| formula | case | functional | remark | smallest-magnitude principal value of the ²⁹Si hyperfine tensor [MHz] | ²⁹Si A-tensor principal component of second-largest magnitude [MHz] | ²⁹Si principal hyperfine coupling constant of largest magnitude [MHz] |
|---|---|---|---|---|---|---|
| 4H-silicon carbide | rhenium on the silicon site (ReSi), 4H polytype, charge 0, spin 1/2, on the hexagonal site of Si, about Cs symmetry, nucleus: Si with 4 C at 1.88 to 1.90 Å, 3.12 Å from the atom with the most spin, mean of 2 alike | hybrid DFT (HSE06) | a mean over unlike nuclei or directions; the isotropic part lacks core polarization | -8.65 | -9.40 | -13.0 |
| diamond cubic silicon | gold on a lattice site next to an interstitial lithium atom ($\mathrm{Au_{Si}}$–$\mathrm{Li_{i}}$), charge +1, spin 3/2, about C3v symmetry, nucleus: Si with 4 Si at 2.35 to 2.36 Å, 5.86 Å from the atom with the most spin, mean of 3 alike | hybrid DFT (HSE06) | the ground state is unsure; the isotropic part lacks core polarization | -3.59 | -3.74 | -9.18 |